Q: What does LDA on rescaled PBEsol geometries give for the [010] step on the (100) surface of platinum (Pt) (Fm3̄m) (non-reconstructed (401) vicinal slab, 1 ML step height, 7.8 Å terrace width) (remark: the same calculation in r2SCAN+rVV10 missed its lab check)?
A: The energy to form one repeat length of step edge is 284 meV and the step energy per unit length is 72.8 meV/Å.